Simulation summary

compound & symmetry & system & method & remark & mean electron mass [electron masses] & measured \\
\hline
W$_3$MoSe$_6$Te$_2$ & Pmm2, orthorhombic & - & optB88-vdW & - & 0.67 & - \\
Hf$_2$S$_3$Se & P3m1, trigonal & (0001) biaxial strain, ε = -1.5% & PBE+D3(BJ) & doubtful: the gap is so narrow that the bands may be inverted & 0.46 & - \\
KSn4P3O12 & R3c & -2.4% biaxial strain in the (0001) plane & revTPSS & - & 1.55 & - \\
InAl$_3$O$_6$ & Cm, monoclinic & - & GGA-PBEsol & - & 0.32 & - \\
GeBi$_3$SbTe$_7$ & P3m1, trigonal & +2.4% [11$\bar{2}$0] uniaxial strain & LDA & doubtful: the gap is so narrow that the bands may be inverted & 0.09 & - \\
WS2 & P63/mmc & +4.5% shear strain between [11-20] and [0001] & PBE+D3(BJ) & doubtful & 0.51 & - \\
nickel(II) carbonate (NiCO$_3$) & R$\bar{3}$c, rhombohedral & +1% [11$\bar{2}$0] uniaxial strain & r²SCAN & doubtful & 4.51 & - \\
Sb2O5 & P21/c & +1.6% biaxial strain in the (100) plane, other dimensions held & GGA-PBEsol & doubtful: this method may have relaxed the cell to another structure than the given one & 0.20 & - \\
wurtzite MgO & P63mc & - & GGA-PBEsol & - & 0.34 & - \\
α-quartz silicon dioxide & - & +2% [0001] uniaxial strain & PW91 & - & 0.51 & SiO2 (amorphous): electron mass 0.5 m_e (film, tunnelling effective mass, thermally grown thin oxide, Fowler-Nordheim tunnelling) \\
ScNbO4 & P-4m2 & - & rSCAN & doubtful & 0.68 & - \\
Ge$_2$SeTe & Cm, monoclinic & (010) biaxial strain, ε = +2% & GLLB-SC & - & 0.28 & - \\
GaAl$_2$SbAs$_2$ & I$\bar{4}$m2, tetragonal & under an applied pressure of 6 GPa & r2SCAN+D3(BJ) & - & 0.34 & - \\
wurtzite magnesium telluride & P6$_3$mc, hexagonal & +1.5% biaxial strain in (0001), no Poisson relaxation & rSCAN & - & 0.19 & - \\
InAlO$_3$ & R$\bar{3}$c, rhombohedral & - & GGA-PBE & - & 0.28 & - \\
cubic cesium lead tribromide & - & +1.5% [110] uniaxial strain & LDA & doubtful: the result may have an error that comes from the set-up or the analysis & 0.20 & - \\
PF5 & P63/mmc & +2.25% shear strain between [1-100] and [0001] & r2SCAN+D3(BJ) & - & 0.69 & - \\
CaLa2Se4 & I-42d & - & GGA-PBEsol & - & 0.50 & - \\
rocksalt barium sulphide & - & (001) biaxial strain, ε = +1.5% & GGA-PBEsol & doubtful & 0.41 & - \\
LuScSi$_2$O$_7$ & C2, monoclinic & shear strain of +1.8% between the [010] and [001] directions & r²SCAN & - & 2.19 & - \\
AlGa3P4 & P-43m & -1.2% biaxial strain in the (001) plane & r²SCAN & - & 0.32 & - \\
Hf3Zr3Ge2O16 & C2 & - & GGA-PBEsol & doubtful & 1.37 & - \\
Be$_2$Cd$_3$S$_4$Te & I$\bar{4}$m2, tetragonal & - & GGA-PBEsol & - & 0.16 & - \\
LiBiCl$_4$ & - & sheet & RPBE+D3 & - & 0.54 & - \\
alpha-quartz GeO2 & P3221 & - & GGA-PBEsol & - & 0.40 & - \\
ScGe$_2$TaO$_6$ & Fm$\bar{3}$m, cubic & - & GGA-PBEsol & - & 0.28 & - \\
Ba3MgNb2O9 & P-3m1 & - & WC & - & 0.72 & - \\
Mg$_4$Zn$_3$O$_7$ & R$\bar{3}$m, rhombohedral & - & GGA-PBEsol & - & 0.33 & - \\
Hf2GeSiO8 & I-4 & - & GGA-PBE & - & 1.23 & - \\
GaAlAsP & Pm, monoclinic & -3% [010] uniaxial strain & GGA-PBEsol & - & 0.31 & - \\
scandium orthotantalate (ScTaO$_4$) & P2$_1$, monoclinic & +0.5% [100] uniaxial strain & GGA-PBE & doubtful & 2.55 & - \\
Sr$_2$HfPbO$_6$ & I4/m, tetragonal & - & GGA-PBEsol & - & 0.40 & - \\